Simulation summary

According to DFT-r2SCAN, rhombohedral LaHfPd2 (R-3m, rhombohedral) has a heat of formation of -0.65 eV per atom. According to r2SCAN+rVV10, orthorhombic CsHgAuS2 (Cmme, orthorhombic) has a heat of formation of -0.65 eV per atom. According to r2SCAN+rVV10, triclinic C6H17AsN2O5 (P-1, triclinic) has a heat of formation of -0.48 eV per atom. At the r2SCAN+rVV10 level, K2Pt(SH)6 (P-3) shows a heat of formation of -0.52 eV per atom. At the DFT-r2SCAN level, tetragonal HfTa2Ga2 (P4/mbm, tetragonal) shows a heat of formation of -0.38 eV per atom. According to r2SCAN+U, monoclinic SrAlCr2O8 (Cm, monoclinic) has a heat of formation of -2.37 eV per atom. At the DFT-r2SCAN level, hexagonal Fe6Ga2B (P-62m, hexagonal) shows a heat of formation of -0.14 eV per atom. According to r2SCAN+U, monoclinic Na2Mn(SO4)2 (C2/c, monoclinic) has a heat of formation of -1.96 eV per atom. Measurements on Na2Mn(SO4)2 (phase not stated) find a formation enthalpy of -585.5 kcal/mol (298 K). According to r2SCAN+rVV10, monoclinic C6H9N2O5P (Cc, monoclinic) has a heat of formation of -0.71 eV per atom. At the DFT-r2SCAN level, monoclinic Al2O3 (P2_1/c, monoclinic) shows a heat of formation of -3.21 eV per atom. As measured, Al2O3 (corundum (α), R-3c) has a formation enthalpy of -399.09 kcal/mol (298 K). At the r2SCAN+rVV10 level, orthorhombic EuGa2Te4 (Cccm, orthorhombic) shows a heat of formation of -0.85 eV per atom. According to DFT-r2SCAN, tetragonal Ta2Cr (I4/mmm, tetragonal) has a heat of formation of 0.06 eV per atom. At the DFT-r2SCAN level, monoclinic Cr2Ni5Rh5 (C2/m, monoclinic) shows a heat of formation of 0.00 eV per atom. According to DFT-r2SCAN, orthorhombic Ca2Cu5Zn5 (Pmmm, orthorhombic) has a heat of formation of -0.21 eV per atom. At the r2SCAN+rVV10 level, FrNa2Bi (Pmmn) shows a heat of formation of -0.48 eV per atom. According to r2SCAN+rVV10, monoclinic C4H4CaO6 (C2/c, monoclinic) has a heat of formation of -1.26 eV per atom.